Simulation summary

Pd$_6$PtTi in P4/mmm was studied in DFT (r2SCAN), where its 3d orbital population per Ti atom (occupied states) equals 2.6, its DOS-weighted average of E − E$_F$ over occupied Ti 3d states equals -2.50 eV, its 4d orbital population per Pd atom (occupied states) equals 9.3, its DOS-weighted average of E − E$_F$ over occupied Pd 4d states equals -2.86 eV, its 5d orbital population per Pt atom (occupied states) equals 9.0 and its DOS-weighted average of E − E$_F$ over occupied Pt 5d states equals -2.61 eV.

Within DFT (r2SCAN), In$_3$MgY$_2$ in Fmmm is found to have a 4d orbital population per Y atom (occupied states) of 2.2, a DOS-weighted average of E − E$_F$ over occupied Y 4d states of -1.72 eV, a 5s orbital population per In atom (occupied states) of 1.1, a DOS-weighted average of E − E$_F$ over occupied In 5s states of -6.06 eV, a 5p orbital population per In atom (occupied states) of 2.5 and a DOS-weighted average of E − E$_F$ over occupied In 5p states of -2.51 eV.

Within r2SCAN+rVV10, C$_{22}$H$_{22}$MnN$_8$O$_6$S$_2$ in P$\bar{1}$ is found to have a 2p orbital population per N atom (occupied states) of 3.4, a band center ε_2p − E$_{VBM}$ of occupied N states of -6.34 eV, a 1s orbital population per H atom (occupied states) of 0.6, a band center ε_1s − E$_{VBM}$ of occupied H states of -8.07 eV, a 3p orbital population per S atom (occupied states) of 1.3 and a band center ε_3p − E$_{VBM}$ of occupied S states of -8.44 eV.

Within r2SCAN+U+rVV10, Cu3Mg(OH)6Cl2 in P-3m1 is found to have a 3d orbital population per Cu atom (occupied states) of 9.2, a band center ε_3d − E$_{VBM}$ of occupied Cu states of -3.42 eV, a 2p orbital population per O atom (occupied states) of 5.2, a band center ε_2p − E$_{VBM}$ of occupied O states of -4.03 eV, a 1s orbital population per H atom (occupied states) of 0.3 and a band center ε_1s − E$_{VBM}$ of occupied H states of -6.43 eV.

GaMg$_6$Sn in P4/mmm was studied in DFT (r2SCAN), where its 5p orbital population per Sn atom (occupied states) equals 4.2 and its DOS-weighted average of E − E$_F$ over occupied Sn 5p states equals -2.71 eV.

Cs$_2$F$_{10}$H$_4$Sn in P2$_1$/c was studied in DFT (r2SCAN), where its 1s orbital population per H atom (occupied states) equals 0.3, its band center ε_1s − E$_{VBM}$ of occupied H states equals -4.64 eV, its 2p orbital population per F atom (occupied states) equals 5.6 and its band center ε_2p − E$_{VBM}$ of occupied F states equals -1.11 eV.

Within r2SCAN+U, Cl$_4$CoF$_2$K$_2$ in C2/m is found to have a 3p orbital population per K atom (occupied states) of 6.0, a band center ε_3p − E$_{VBM}$ of occupied K states of -11.34 eV, a 3d orbital population per Co atom (occupied states) of 7.0, a band center ε_3d − E$_{VBM}$ of occupied Co states of -3.82 eV, a 3p orbital population per Cl atom (occupied states) of 5.5 and a band center ε_3p − E$_{VBM}$ of occupied Cl states of -1.62 eV.

Within r2SCAN+rVV10, Ba$_2$Te$_3$ in P$\bar{1}$ is found to have a 5p orbital population per Ba atom (occupied states) of 6.0, a band center ε_5p − E$_{VBM}$ of occupied Ba states of -13.22 eV, a 5s orbital population per Te atom (occupied states) of 1.9, a band center ε_5s − E$_{VBM}$ of occupied Te states of -10.17 eV, a 5p orbital population per Te atom (occupied states) of 5.0 and a band center ε_5p − E$_{VBM}$ of occupied Te states of -1.76 eV.

Within DFT (r2SCAN), CuNiZn$_2$ in Pmmn is found to have a 3d orbital population per Ni atom (occupied states) of 9.1, a DOS-weighted average of E − E$_F$ over occupied Ni 3d states of -1.70 eV, a 3d orbital population per Cu atom (occupied states) of 9.8, a DOS-weighted average of E − E$_F$ over occupied Cu 3d states of -3.43 eV, a 3d orbital population per Zn atom (occupied states) of 10 and a DOS-weighted average of E − E$_F$ over occupied Zn 3d states of -7.64 eV.

Within r2SCAN+U, Cl$_6$LiNpTl in P$\bar{3}$1c is found to have a 6s orbital population per Tl atom (occupied states) of 2.0, a band center ε_6s − E$_{VBM}$ of occupied Tl states of -2.71 eV, a 6p orbital population per Tl atom (occupied states) of 0.6, a 6d orbital population per Np atom (occupied states) of 2.1, a 5f orbital population per Np atom (occupied states) of 3.8 and a band center ε_5f − E$_{VBM}$ of occupied Np states of -0.91 eV.

C$_{18}$H$_{16}$F$_4$N$_2$ in P$\bar{1}$ was studied in r2SCAN+rVV10, where its 2p orbital population per F atom (occupied states) equals 5.3 and its band center ε_2p − E$_{VBM}$ of occupied F states equals -5.78 eV.

NiPd2Sn4 in R-3m was studied in DFT (r2SCAN), where its 5p orbital population per Sn atom (occupied states) equals 2.5 and its DOS-weighted average of E − E$_F$ over occupied Sn 5p states equals -3.46 eV.

Within r2SCAN+rVV10, As$_2$La$_4$SnTe in P2/m is found to have a 5d orbital population per La atom (occupied states) of 2.0, a 4f orbital population per La atom (occupied states) of 0.1, a DOS-weighted average of E − E$_F$ over occupied La 4f states of -1.60 eV, a 5s orbital population per Sn atom (occupied states) of 1.4, a DOS-weighted average of E − E$_F$ over occupied Sn 5s states of -6.47 eV and a 5p orbital population per Sn atom (occupied states) of 3.0.

Within DFT (r2SCAN), tetragonal NdRhIn5 in P4/mmm is found to have a 5p orbital population per In atom (occupied states) of 1.9 and a DOS-weighted average of E − E$_F$ over occupied In 5p states of -3.21 eV.

Within r2SCAN+rVV10, Ag$_2$CsSc$_3$Te$_6$ in C2/m is found to have a 5p orbital population per Cs atom (occupied states) of 6.0, a band center ε_5p − E$_{VBM}$ of occupied Cs states of -9.36 eV, a 4d orbital population per Ag atom (occupied states) of 9.9, a band center ε_4d − E$_{VBM}$ of occupied Ag states of -4.60 eV, a 3d orbital population per Sc atom (occupied states) of 1.7 and a band center ε_3d − E$_{VBM}$ of occupied Sc states of -2.55 eV.

C$_{16}$H$_{13}$IN$_2$S in P$\bar{1}$ was studied in r2SCAN+rVV10, where its 2p orbital population per C atom (occupied states) equals 2.8, its band center ε_2p − E$_{VBM}$ of occupied C states equals -5.36 eV, its 1s orbital population per H atom (occupied states) equals 0.7, its band center ε_1s − E$_{VBM}$ of occupied H states equals -6.48 eV, its 2p orbital population per N atom (occupied states) equals 2.9 and its band center ε_2p − E$_{VBM}$ of occupied N states equals -6.92 eV.

HgS$_4$SnSr in Ama2 was studied in r2SCAN+rVV10, where its 5d orbital population per Hg atom (occupied states) equals 9.9, its band center ε_5d − E$_{VBM}$ of occupied Hg states equals -6.06 eV, its 5s orbital population per Sn atom (occupied states) equals 1.2, its band center ε_5s − E$_{VBM}$ of occupied Sn states equals -8.30 eV, its 5p orbital population per Sn atom (occupied states) equals 2.0 and its 3p orbital population per S atom (occupied states) equals 4.9.

Within DFT (r2SCAN), CCo$_6$NZn$_2$ in P4/mmm is found to have a 3d orbital population per Co atom (occupied states) of 7.8, a DOS-weighted average of E − E$_F$ over occupied Co 3d states of -2.03 eV, a 3d orbital population per Zn atom (occupied states) of 10, a DOS-weighted average of E − E$_F$ over occupied Zn 3d states of -7.10 eV, a 2p orbital population per C atom (occupied states) of 3.5 and a DOS-weighted average of E − E$_F$ over occupied C 2p states of -5.74 eV.

Within DFT (r2SCAN), AgAs$_3$Cu$_4$Sr$_2$ in P$\bar{4}$m2 is found to have a 3d orbital population per Cu atom (occupied states) of 9.8, a DOS-weighted average of E − E$_F$ over occupied Cu 3d states of -3.07 eV, a 4d orbital population per Ag atom (occupied states) of 9.9, a DOS-weighted average of E − E$_F$ over occupied Ag 4d states of -5.44 eV, a 4s orbital population per As atom (occupied states) of 1.7 and a DOS-weighted average of E − E$_F$ over occupied As 4s states of -11.36 eV.

Within DFT (r2SCAN), Co2CrGe in Fm-3m is found to have a 4p orbital population per Ge atom (occupied states) of 3.2 and a DOS-weighted average of E − E$_F$ over occupied Ge 4p states of -4.63 eV.

Hf2Ru3Ga2 in C2/m was studied in DFT (r2SCAN), where its 5d orbital population per Hf atom (occupied states) equals 2.8, its DOS-weighted average of E − E$_F$ over occupied Hf 5d states equals -2.73 eV, its 4d orbital population per Ru atom (occupied states) equals 7.4, its DOS-weighted average of E − E$_F$ over occupied Ru 4d states equals -2.36 eV, its 4s orbital population per Ga atom (occupied states) equals 1.0 and its DOS-weighted average of E − E$_F$ over occupied Ga 4s states equals -7.28 eV.

Within DFT (r2SCAN), CMgNbSc$_2$ in P4/mmm is found to have a 3d orbital population per Sc atom (occupied states) of 1.9, a DOS-weighted average of E − E$_F$ over occupied Sc 3d states of -1.54 eV, a 4d orbital population per Nb atom (occupied states) of 4.4, a DOS-weighted average of E − E$_F$ over occupied Nb 4d states of -1.66 eV, a 2p orbital population per C atom (occupied states) of 3.5 and a DOS-weighted average of E − E$_F$ over occupied C 2p states of -2.97 eV.

Within DFT (r2SCAN), Cu$_4$HfS$_4$ in I$\bar{4}$2m is found to have a 3d orbital population per Cu atom (occupied states) of 9.7, a band center ε_3d − E$_{VBM}$ of occupied Cu states of -1.85 eV, a 5d orbital population per Hf atom (occupied states) of 3.2, a 3p orbital population per S atom (occupied states) of 4.8 and a band center ε_3p − E$_{VBM}$ of occupied S states of -3.89 eV.

C$_{22}$H$_{28}$K$_2$O$_{14}$ in P$\bar{1}$ was studied in r2SCAN+rVV10, where its 2p orbital population per O atom (occupied states) equals 4.9 and its band center ε_2p − E$_{VBM}$ of occupied O states equals -3.12 eV.